First-principles data

Q: What does r2SCAN+rVV10 give for a Cl atom (bonded to 2 Zn of the surface) of reacted SiCl4 (split into Cl3Si (on O) and Cl (on Zn)) on fluorinated ZnO(10-10) (wurtzite) with F at 11.9 per nm² (coverage 0.75 per nm²) (remark: the surface is metastable, as it has a lower form; other products may be lower)?
A: The shortest bond length Cl-Zn (to the surface) is 2.27 Å, the longest bond length Cl-Zn (to the surface) is 2.30 Å and the height above the adsorbate-free surface's top heavy atom is 0.2 Å.